According to DFT (PBEsol), Ti3Co2Al2 (C2/m) ((001)-plane biaxial strain: +0.75%) has a density of states within about 0.2 eV of the Fermi level of 0.897 states/eV per atom, an energy relative to the unstrained cell of 1.040 meV/atom and a mean in-plane stress, positive in tension of 1.526 GPa.
At the DFT (PBEsol) level, BaReO3 (P63mc) (+2% biaxial strain in (0001), no Poisson relaxation) shows a density of states within about 0.2 eV of the Fermi level of 0.488 states/eV per atom, an energy relative to the unstrained cell of 4.952 meV/atom and a mean in-plane stress, positive in tension of 2.727 GPa.
According to DFT (LDA), VMo2CrN4 (P-6m2) has a density of states within about 0.2 eV of the Fermi level of 0.448 states/eV per atom.
According to LAK, CdSnNAs (R3m) has a density of states within about 0.2 eV of the Fermi level of 0.402 states/eV per atom and a mean Fermi velocity of 4.176 10⁵ m/s.
At the DFT (PBE) level, Bi2TiAlO6 (P4/mmm) (at 6 GPa) shows a density of states within about 0.2 eV of the Fermi level of 0.287 states/eV per atom.
According to vdW-DF-cx, Si4CGe3 (Amm2) (uniaxial [100] strain of -1.5%) has a density of states within about 0.2 eV of the Fermi level of 0.123 states/eV per atom.
According to DFT (r2SCAN), Cd3In (Pm-3m) (with the lattice vectors of Ag3In) has a density of states within about 0.2 eV of the Fermi level of 0.276 states/eV per atom, a mean Fermi velocity of 14.77 10⁵ m/s, a shear modulus (Hill average) of 21.26 GPa, a Young's modulus (Hill average) of 60.82 GPa, an elastic constant C11 of 206.6 GPa and an elastic constant C12 of 114.5 GPa.
At the revTPSS level, Mn2CdZn (P4/mmm) shows a density of states within about 0.2 eV of the Fermi level of 0.828 states/eV per atom, a mean Fermi velocity of 3.388 10⁵ m/s, a spin polarisation near the Fermi level of -53.41 % and a largest spin moment on one atom of 3.346 μB.